Ba2LaAg5S6 (C2/m) / r²SCAN / bulk over shear modulus: 2.40 / longitudinal sound speed: 3.88 km/s / transverse sound speed: 2.01 km/s / mean sound speed: 2.25 km/s / Debye temperature: 232 K / minimum lattice thermal conductivity: 0.53 W/(m K)
NaCoBr3 (Ama2) / r2SCAN+U+rVV10 / energy above hull: 58 meV/atom / density: 3.52 g/cm³
Zr6FeBi2 (P-62m) / r²SCAN / calculated band gap with spin-orbit coupling: 0.00 eV
NiW3(PO4)6 (P1) / r2SCAN+U / effective density of valence states at 300 K: 5e+20 per cm³ / distance to the next valence band of its spin: 0.27 eV / distance to the valence top of the other spin: 1.12 eV